[r²SCAN+rVV10] Zr2ReTc (Fm-3m), (111) surface: surface energy γ = 2.82 J m-2